{"formula": "trigonal MgPd₃TlSb", "sg": "P3m1", "xc": "a learned potential", "height above the crystal of the lowest other structure that a search finds, as a learned potential, and not DFT, relaxes both [meV per atom]": -12}
{"formula": "hexagonal Y₂In₄O₉", "sg": "P6₃cm", "xc": "a learned potential", "height above the crystal of the lowest other structure that a search finds, as a learned potential, and not DFT, relaxes both [meV per atom]": -5}
{"formula": "bixbyite-type alumina", "xc": "a learned potential", "height above the crystal of the lowest other structure that a search finds, as a learned potential, and not DFT, relaxes both [meV per atom]": -45}
{"formula": "tetragonal Nb₂N₃", "sg": "P4̄m2", "xc": "a learned potential", "height above the crystal of the lowest other structure that a search finds, as a learned potential, and not DFT, relaxes both [meV per atom]": -30}
{"formula": "CoNiSi2", "sg": "P21", "xc": "a learned potential", "height above the crystal of the lowest other structure that a search finds, as a learned potential, and not DFT, relaxes both [meV per atom]": 54}